Simulation summary

1. orthorhombic Ba3Bi4 [Fdd2], temperature: 600, bands: hse06, doping: 20: Boltzmann transport in two models of scattering (r²SCAN's bands fitted to HSE06's, with spin-orbit coupling) two-signed Seebeck coefficient at 600 K 0.0 μV/K
2. triclinic Pb7Bi4Te11Se2 [P-1], temperature: 600, bands: hse06, doping: 19: Boltzmann transport in two models of scattering (r²SCAN's bands fitted to HSE06's, with spin-orbit coupling) two-signed Seebeck coefficient at 600 K -145 μV/K
3. monoclinic PbSn2GeTe4 [Cm], temperature: 600, bands: hse06, doping: 19: Boltzmann transport in two models of scattering (r²SCAN's bands fitted to HSE06's, with spin-orbit coupling) two-signed Seebeck coefficient at 600 K 0.0 μV/K
4. WC-type TaAs: Boltzmann transport in two models of scattering (r²SCAN's bands fitted to HSE06's, with spin-orbit coupling) two-signed Seebeck coefficient at 600 K 0.0 μV/K
5. triclinic Pb5Bi4Sn2Te11Se2 [P-1], temperature: 600, bands: hse06, doping: 19: Boltzmann transport in two models of scattering (r²SCAN's bands fitted to HSE06's, with spin-orbit coupling) two-signed Seebeck coefficient at 600 K -113 μV/K
6. monoclinic HfTeS [P2/m], temperature: 600, bands: hse06, doping: 20: Boltzmann transport in two models of scattering (r²SCAN's bands fitted to HSE06's, with spin-orbit coupling) two-signed Seebeck coefficient at 600 K 91 μV/K
7. CdSbAs [I212121], temperature: 600, bands: hse06, doping: 19: Boltzmann transport in two models of scattering (r²SCAN's bands fitted to HSE06's, with spin-orbit coupling) two-signed Seebeck coefficient at 600 K -32 μV/K